Calculations on CeSF (P6_3/mmc, No. 194) with HSE12 yield a largest spin moment on one atom of 0.974 μB. Calculations on OsHBr2Cl4 (C2/m, No. 12) with HSE06+D3 yield a largest spin moment on one atom of 2.086 μB. Calculations on USSe (Pnma, No. 62) (under uniaxial strain of +1.5% in the [100] direction, other dimensions fixed) with HSE06 yield a largest spin moment on one atom of 1.919 μB. With r2SCAN, we obtain for Cr2MnFeO6 (chromium manganese iron oxide) (C2/c, No. 15) a largest spin moment on one atom of 4.040 μB. Calculations on HfTiVSe6 (hafnium titanium vanadium selenide) (Cm, No. 8) (-1.5% [010] uniaxial strain) with HSE06+D3(BJ) yield a largest spin moment on one atom of 1.727 μB. Calculations on Rb4RuO4 (rubidium ruthenium oxide) (C2/m, No. 12) with HSEsol yield a largest spin moment on one atom of 1.354 μB. Calculations on CrGaB2O6 (R-3) (+2.25% uniaxial strain along [0001]) with WC yield a largest spin moment on one atom of 2.691 μB, a magnetocrystalline anisotropy (positive for an easy axis) of -0.010 meV/atom, a magnetocrystalline anisotropy per volume (positive for an easy axis) of -0.180 MJ/m³, an orbital moment of the most magnetic element of -0.036 μB, an energy relative to the unstrained cell of 2.645 meV/atom and a uniaxial stress, positive in tension of 4.697 GPa. Calculations on RbNdS2 (rubidium neodymium sulfide) (R-3m, No. 166) (shear strain of +1.5% between the [0001] and [11-20] directions) with PBEsol yield a largest spin moment on one atom of 2.889 μB, an energy relative to the unstrained cell of 0.523 meV/atom and a shear stress of 0.368 GPa. With HSE06, we obtain for Pt2Ti2MoWS12 (C2, No. 5) (lattice parameters set to Pt2Sn2MoWS12 values) a largest spin moment on one atom of 2.228 μB. Calculations on RbFeI3 (rubidium iron iodide) (P6_3/mmc, No. 194) (magnetic ordering: 90° spiral) with HSE06 yield a largest spin moment on one atom of 3.557 μB. Calculations on V3Se4Te2 (P3m1, No. 156) (ferromagnetic configuration) with HSE06+D3(BJ) yield a largest spin moment on one atom of 1.490 μB. With HSE06+D3(BJ), we obtain for Nb2SnVS8 (niobium tin vanadium sulfide) (Pmm2, No. 25) a largest spin moment on one atom of 1.542 μB. Calculations on PrSCl (P4/nmm, No. 129) (shear strain of +2.4% between the [110] and [001] directions) with r2SCAN yield a largest spin moment on one atom of 1.870 μB and a shear stress of 0.736 GPa. With r2SCAN, we obtain for Cu4P2O9 (Pnma, No. 62) a largest spin moment on one atom of 0.723 μB. Calculations on HgMn3Se3Te (P3m1, No. 156) (AFM stacking of FM (11-20) layers) with HISS yield a largest spin moment on one atom of 4.585 μB. Calculations on MoMnCrO6 (molybdenum manganese chromium oxide) (P312, No. 149) with HSE06 (remark: not the ground state) yield a largest spin moment on one atom of 3.501 μB. With rVV10, we obtain for A15 V3Ga (remark: doubtful) a largest spin moment on one atom of 0.098 μB. Calculations on C4H12CuN2O6 (C2/c, No. 15) with HSEsol yield a largest spin moment on one atom of 0.738 μB. With AM05+U, we obtain for BaLaFeSnO6 (Pc, No. 7) (AFM stacking of FM (001) layers) a largest spin moment on one atom of 4.333 μB. With DSH, we obtain for SrMnWO6 (P312) a largest spin moment on one atom of 3.283 μB. With r2SCAN, we obtain for NaSr2Fe2N3 (sodium strontium iron nitride) (C2/c, No. 15) (-3% [100] uniaxial strain) a largest spin moment on one atom of 2.707 μB, an energy relative to the unstrained cell of 2.620 meV/atom and a uniaxial stress, positive in tension of -1.570 GPa. Calculations on Ba2SrFe3O9 (barium strontium iron oxide) (P-3m1, No. 164) (shear strain of +2.25% between the [11-20] and [1-100] directions) with HISS (remark: doubtful: the cells may differ in a second way, such as a distortion that only some of them made, so their differences needn't come from the stated change) yield a largest spin moment on one atom of 3.746 μB. With PBEsol, we obtain for RhCo4 (I4/m) a largest spin moment on one atom of 1.703 μB. Calculations on Gd2S2Te (P-3m1, No. 164) (lattice parameters set to Ac2S2Te values) with CAM-B3LYP yield a largest spin moment on one atom of 6.876 μB.